gas-phase dissociative ionization e⁻ + InH2(iPr) → InH(iPr) + H⁺ + 2 e⁻
functional: CCSD(T)//ωB97X-D3(BJ)
remark: not checked against measurements
minimum energy thermochemically required for the reaction at 0 K: 16.58 eV

the gas-phase dissociative ionization e⁻ + YF3 → YF2 + F⁺ + 2 e⁻
functional: PBE0-D3(BJ)//ωB97X-D3(BJ)
remark: not checked against measurements
minimum energy thermochemically required for the reaction at 0 K: 23.94 eV

gas-phase DEA reaction WH6 + e⁻ → WH5 + H⁻
functional: CCSD(T)//ωB97X-D3(BJ)
remark: not checked against measurements
minimum energy thermochemically required for the reaction at 0 K: 2.04 eV

dissociative electron attachment to gas-phase C2HCl3 forming CHCl⁻ and CCl2, parent molecule: trichloroethylene
functional: PBE0-D3(BJ)//ωB97X-D3(BJ)
remark: not checked against measurements
minimum energy thermochemically required for the reaction at 0 K: 4.66 eV

gas-phase dissociative electron attachment e⁻ + GaCl2(SMe) → GaCl(SMe) + Cl⁻
functional: CCSD(T)//ωB97X-D3(BJ)
remark: not checked against measurements
minimum energy thermochemically required for the reaction at 0 K: 0.73 eV

dissociative electron ionization of gaseous P(SiH3)2 to SiH3, rearranged P(SiH3)⁺ and 2e⁻
functional: ωB97M-V//ωB97X-D3(BJ)
remark: not checked against measurements
minimum energy thermochemically required for the reaction at 0 K: 10.85 eV

gas-phase dissociative electron attachment e⁻ + MoCp(OMe)2 → Mo(OMe)2 + Cp⁻
functional: B2GP-PLYP-D3(BJ)//ωB97X-D3(BJ)
remark: not checked against measurements; a ground state's spin is unsure
minimum energy thermochemically required for the reaction at 0 K: 1.88 eV

the gas-phase dissociative electron attachment e⁻ + ZrClBr3 → ZrClBr2⁻ + Br
functional: B2GP-PLYP-D3(BJ)//ωB97X-D3(BJ)
remark: not checked against measurements; a ground state's spin is unsure
minimum energy thermochemically required for the reaction at 0 K: 2.94 eV

gas-phase dissociative electron attachment e⁻ + Ga(Me-amd) → Ga⁻ + Me-amd, Me-amd: N,N'-dimethylacetamidinato
functional: PBE0-D3(BJ)//ωB97X-D3(BJ)
remark: not checked against measurements; an atom's spin-orbit lowering may be too small
minimum energy thermochemically required for the reaction at 0 K: 3.23 eV

gas-phase electron-impact dissociative ionization CF3CO + e⁻ → O⁺ + CF3C + 2e⁻, parent molecule: trifluoroacetyl radical
functional: r2SCAN-D4//ωB97X-D3(BJ)
remark: not checked against measurements
minimum energy thermochemically required for the reaction at 0 K: 21.89 eV

the gas-phase ion-pair formation e⁻ + MoCl(OMe) → Mo(OMe)⁺ + Cl⁻ + e⁻
functional: B2GP-PLYP-D3(BJ)//ωB97X-D3(BJ)
remark: not checked against measurements
minimum energy thermochemically required for the reaction at 0 K: 7.89 eV

the gas-phase dissociative electron attachment e⁻ + Ru(Me-amd)(CO) → Ru(CO) + Me-amd⁻, Me-amd: N,N'-dimethylacetamidinato
functional: B2GP-PLYP-D3(BJ)//ωB97X-D3(BJ)
remark: not checked against measurements
minimum energy thermochemically required for the reaction at 0 K: 1.85 eV

the gas-phase dissociative electron attachment e⁻ + AsH2(iPr) → AsH(iPr)⁻ + H
functional: PBE0-D3(BJ)//ωB97X-D3(BJ)
remark: not checked against measurements
minimum energy thermochemically required for the reaction at 0 K: 2.03 eV

dissociative attachment process e + MoOFCl → F + MoOCl⁻ in the gas phase
functional: ωB97M-V//ωB97X-D3(BJ)
remark: not checked against measurements; a ground state's spin is unsure
minimum energy thermochemically required for the reaction at 0 K: 4.12 eV

the gas-phase ion-pair formation e⁻ + Mo(cod) → Mo⁻ + cod⁺ + e⁻, cod: 1,5-cyclooctadiene
functional: B2GP-PLYP-D3(BJ)//ωB97X-D3(BJ)
remark: not checked against measurements
minimum energy thermochemically required for the reaction at 0 K: 9.98 eV

gas-phase electron-impact dissociative ionization GeF3I + e⁻ → F⁺ + GeF2I + 2e⁻
functional: B2GP-PLYP-D3(BJ)//ωB97X-D3(BJ)
remark: not checked against measurements
minimum energy thermochemically required for the reaction at 0 K: 22.46 eV

gas-phase dissociative electron attachment e⁻ + Ga(CH2Ph)Cl2 → GaCl2 + CH2Ph⁻
functional: ωB97M-V//ωB97X-D3(BJ)
remark: not checked against measurements
minimum energy thermochemically required for the reaction at 0 K: 1.79 eV

gas-phase EI fragmentation C5F12 + e⁻ → [CF3CF2CFCF2CF3]⁺ (rearrangement ion) + F + 2e⁻, parent molecule: perfluoropentane
functional: r2SCAN-D4//ωB97X-D3(BJ)
minimum energy thermochemically required for the reaction at 0 K: 13.99 eV

the gas-phase dissociative electron attachment e⁻ + In(C5Me5)Me2 → In(C5Me5)Me + CH3⁻
functional: B2GP-PLYP-D3(BJ)//ωB97X-D3(BJ)
remark: not checked against measurements
minimum energy thermochemically required for the reaction at 0 K: 2.41 eV

EI fragmentation FeI(CO)3 + e⁻ → [CO]⁺ + FeI(CO)2 + 2e⁻ (gas phase)
functional: B2GP-PLYP-D3(BJ)//ωB97X-D3(BJ)
remark: not checked against measurements; a ground state's spin is unsure
minimum energy thermochemically required for the reaction at 0 K: 15.55 eV

the gas-phase dissociative ionization e⁻ + WClBr4 → WClBr3 + Br⁺ + 2 e⁻
functional: B2GP-PLYP-D3(BJ)//ωB97X-D3(BJ)
remark: not checked against measurements
minimum energy thermochemically required for the reaction at 0 K: 13.95 eV

the gas-phase dissociative ionization e⁻ + SiClBr2I → SiClBrI + Br⁺ + 2 e⁻
functional: B2GP-PLYP-D3(BJ)//ωB97X-D3(BJ)
remark: not checked against measurements
minimum energy thermochemically required for the reaction at 0 K: 15.37 eV

EI fragmentation W(CO)2(PH3) + e⁻ → [CO]⁺ + W(CO)(PH3) + 2e⁻ (gas phase)
functional: B2GP-PLYP-D3(BJ)//ωB97X-D3(BJ)
remark: not checked against measurements
minimum energy thermochemically required for the reaction at 0 K: 17.09 eV

gas-phase dissociative ionization e⁻ + AsH2(OSiMe3) → AsH(OSiMe3)⁺ + H + 2 e⁻
functional: ωB97M-V//ωB97X-D3(BJ)
remark: not checked against measurements
minimum energy thermochemically required for the reaction at 0 K: 10.51 eV

gas-phase dissociative electron attachment e⁻ + IrMe(CO)2 → Ir(CO)2⁻ + CH3
functional: ωB97M-V//ωB97X-D3(BJ)
remark: not checked against measurements; unsure, as CCSD(T) disagrees
minimum energy thermochemically required for the reaction at 0 K: 0.62 eV

gas-phase dissociative ionization e⁻ + TiEtCl2 → TiCl2 + C2H5⁺ + 2 e⁻
functional: CCSD(T)//ωB97X-D3(BJ)
remark: not checked against measurements
minimum energy thermochemically required for the reaction at 0 K: 10.60 eV

gas-phase DEA reaction PbOF2 + e⁻ → PbOF + F⁻
functional: B2GP-PLYP-D3(BJ)//ωB97X-D3(BJ)
remark: not checked against measurements
minimum energy thermochemically required for the reaction at 0 K: -1.17 eV

the gas-phase dissociative ionization e⁻ + ReO2(NH2) → ReO2 + NH2⁺ + 2 e⁻
functional: PBE0-D3(BJ)//ωB97X-D3(BJ)
remark: not checked against measurements
minimum energy thermochemically required for the reaction at 0 K: 15.65 eV

the gas-phase dissociative electron attachment e⁻ + Hf(O)H → HfH + O⁻
functional: B2GP-PLYP-D3(BJ)//ωB97X-D3(BJ)
remark: not checked against measurements
minimum energy thermochemically required for the reaction at 0 K: 6.58 eV

gas-phase dissociative ionization e⁻ + Si(nPr)Cl → Si(nPr) + Cl⁺ + 2 e⁻
functional: B2GP-PLYP-D3(BJ)//ωB97X-D3(BJ)
remark: not checked against measurements
minimum energy thermochemically required for the reaction at 0 K: 17.36 eV

reaction TeF4(g) + e⁻ → TeF3⁺(g) + F⁻(g) + e⁻
functional: r2SCAN-D4//ωB97X-D3(BJ)
remark: not checked against measurements
minimum energy thermochemically required for the reaction at 0 K: 9.60 eV

gas-phase DEA reaction CoF(OH) + e⁻ → Co(OH) + F⁻
functional: CCSD(T)//ωB97X-D3(BJ)
remark: not checked against measurements
minimum energy thermochemically required for the reaction at 0 K: 2.15 eV